Simulation summary

Compound; System; Functional; Remark; ¹⁷O quadrupolar coupling constant C_Q [MHz]; Quadrupolar asymmetry parameter η_Q
reduced-density amorphous InGaZnO4 (ρ = 5.24 g cm⁻³); "O atom (bonded to 2 Ga and 1 Zn; 2.72 Å from the defect) at an O vacancy holding one H (charge +1; as H on metal; the missing O was bonded to 2 Ga and 1 Zn; nearest metals Ga at 1.7 Å, Ga at 1.8 Å, Zn at 3.4 Å, Ga at 3.9 Å and In at 3.9 Å)"; r²SCAN; "such values missed their lab check; a learned potential made the glass"; 4.57; 0.83